Formula  Symmetry  Method  Incompressibility [GPa]
ordered MgSe0.5S0.5  R-3m, #166  DFT-r2SCAN  72
Zn2MgSb2  P-3m1, #164  DFT-r2SCAN  53
Sn2NiLi2  I41/amd, #141  DFT-r2SCAN  63
PdLu2Si3  Pmm2, #25  DFT-r2SCAN  108